Simulation summary

* BiNbSb2Te6 (P312, trigonal): r2SCAN+rVV10 energy of formation -0.24 eV per atom
* yttrium indium nitride YIn2N3 (Cmc21, orthorhombic): r2SCAN+rVV10 energy of formation -0.69 eV per atom
* iron copper gold phosphide Fe2CuAuP2 (P21/m, monoclinic): r2SCAN+rVV10 energy of formation -0.05 eV per atom
* hafnium zinc phosphide HfZnP (P21/m, monoclinic): r2SCAN+rVV10 energy of formation -0.89 eV per atom
* FeTiAsSe2 (P21/m, monoclinic): r2SCAN+rVV10 energy of formation -0.69 eV per atom
* yttrium silicide Y2Si5 (Cmcm, orthorhombic), NSP calculation: r2SCAN meta-GGA energy of formation -0.34 eV per atom
* CaCu3CoGe2TaO12 (P-1): HSE06 hybrid DFT energy of formation -1.69 eV per atom
* Ga(CO3)F (P-1, triclinic): r2SCAN+rVV10 energy of formation -1.92 eV per atom
* Cs10CrAs14O4I2 (P1): r2SCAN+rVV10 energy of formation -1.02 eV per atom
* bismuth copper indium selenide BiCuInSe4 (Imma, orthorhombic): r2SCAN+rVV10 energy of formation -0.38 eV per atom
* Sn2SiTe6 (P-31m, trigonal): r2SCAN+rVV10 energy of formation -0.03 eV per atom
* Cu2HgRuSe4 (P21): r2SCAN+rVV10 energy of formation -0.27 eV per atom
* cobalt gallium germanide Co3GaGe3 (P-1, triclinic): r2SCAN meta-GGA energy of formation -0.04 eV per atom
* barium strontium titanium fluoride BaSrTiF6 (Pbcn, orthorhombic): r2SCAN+U energy of formation -3.87 eV per atom
* zirconium cobalt silicide ZrCoSi (P4/nmm, tetragonal): r2SCAN meta-GGA energy of formation -0.80 eV per atom
* FeIn2SiSe6 (P1): r2SCAN+rVV10 energy of formation -0.52 eV per atom
* hafnium telluride Hf3Te5 (C2/m, monoclinic): r2SCAN+rVV10 energy of formation -0.89 eV per atom
* Ag3InGeO5 (P2/c, monoclinic): r2SCAN meta-GGA energy of formation -1.05 eV per atom
* ytterbium yttrium iodide YbYI5 (C2/m, monoclinic): r2SCAN+rVV10 energy of formation -1.67 eV per atom
* NiMo2O6 (Pbcn): r2SCAN+U energy of formation -1.78 eV per atom
* barium scandium zirconium oxide BaSc2ZrO6 (C2/m, monoclinic): r2SCAN meta-GGA energy of formation -3.60 eV per atom
* BaGa3SbO5 (Cm, monoclinic): r2SCAN meta-GGA energy of formation -1.94 eV per atom
* nickel chromium selenide Ni2Cr2Se5 (C2/m, monoclinic): r2SCAN+rVV10 energy of formation -0.56 eV per atom
* MnMoBO4 (Pnma, orthorhombic): r2SCAN+U energy of formation -2.22 eV per atom